{"compound": "monoclinic Ga2Al2In3SbAs6", "space_group": "Cm, #8", "method": "LDA", "remark": "doubtful: it includes the strain energy of another functional's geometry", "energy of formation [eV/atom]": -0.3}
{"compound": "Nb4S5Se3", "space_group": "P3m1", "method": "HSE06+D3(BJ)", "energy of formation [eV/atom]": -1.1}
{"compound": "BaGe2Te3", "space_group": "P-3m1", "method": "HSE06", "energy of formation [eV/atom]": -0.6}
{"compound": "cubic YAgMgCa", "space_group": "F-43m, #216", "method": "r2SCAN", "energy of formation [eV/atom]": -0.1}
{"compound": "tetragonal AlAu2Cd", "space_group": "P4/mmm, #123", "method": "PET-OMat-S (machine-learned potential)", "energy of formation [eV/atom]": -0.3}
{"compound": "TiPdPtAu", "space_group": "I-4m2", "method": "HSE06", "energy of formation [eV/atom]": -0.7}
{"compound": "rhombohedral RhIr3YCa", "space_group": "R3m, #160", "method": "PET-OMAD-S (machine-learned potential)", "energy of formation [eV/atom]": -0.6}
{"compound": "monoclinic AuAg2Na3F6", "space_group": "C2/m, #12", "method": "WC", "remark": "doubtful: it includes the strain energy of another functional's geometry", "energy of formation [eV/atom]": -1.8}
{"compound": "orthorhombic AuLi4NI2", "space_group": "Immm, #71", "method": "rev-vdW-DF2", "energy of formation [eV/atom]": -0.9}
{"compound": "tetragonal In2GeTe", "space_group": "I-42d, #122", "method": "r2SCAN", "energy of formation [eV/atom]": -0.2}
{"compound": "trigonal OsMn2C6As6", "space_group": "P-31m, #162", "method": "LDA", "remark": "doubtful: it includes the strain energy of another functional's geometry", "energy of formation [eV/atom]": 1.5}
{"compound": "Hf2N", "space_group": "R-3m", "method": "RPA@r2SCAN", "energy of formation [eV/atom]": -1.2}
{"compound": "TiOsIn2", "space_group": "F-43m", "method": "RPA@r2SCAN", "energy of formation [eV/atom]": 0.1}
{"compound": "orthorhombic Zn2Hg2MgS5", "space_group": "Imm2, #44", "method": "r2SCAN+SOC", "energy of formation [eV/atom]": -0.8}
{"compound": "hexagonal IrCo2", "space_group": "P-6m2, #187", "method": "optB88-vdW", "remark": "not the ground state", "energy of formation [eV/atom]": 0.1}
{"compound": "In3AlNAs3", "space_group": "Cm", "method": "HSE06", "energy of formation [eV/atom]": -0.2}
{"compound": "monoclinic In2Li2SeS3", "space_group": "C2, #5", "method": "optB88-vdW", "remark": "doubtful: it includes the strain energy of another functional's geometry", "energy of formation [eV/atom]": -1.0}
{"compound": "rhombohedral Zn2Cd2CaTe5", "space_group": "R3m, #160", "method": "LAK", "remark": "doubtful: it includes the strain energy of another functional's geometry", "energy of formation [eV/atom]": -0.7}
{"compound": "orthorhombic AlLa2Si", "space_group": "Pmc21, #26", "method": "MACE-MPA-0 (machine-learned potential)", "energy of formation [eV/atom]": -0.6}
{"compound": "tetragonal FeW5", "space_group": "P4/mmm, #123", "method": "MS2", "remark": "doubtful: it includes the strain energy of another functional's geometry", "energy of formation [eV/atom]": 0.1}
{"compound": "tetragonal ZnNiBaAs2", "space_group": "I-4m2, #119", "method": "MS-B86bl", "energy of formation [eV/atom]": -0.6}
{"compound": "rhombohedral Tl4Sr2BaO9", "space_group": "R32, #155", "method": "MACE-MPA-0+D3(BJ) (machine-learned potential)", "energy of formation [eV/atom]": -1.7}
{"compound": "SrZn2O3", "space_group": "Immm", "method": "MACE-MPA-0 (machine-learned potential)", "energy of formation [eV/atom]": -2.0}
{"compound": "K2CdSiSe4", "space_group": "I-4", "method": "r2SCAN", "energy of formation [eV/atom]": -1.0}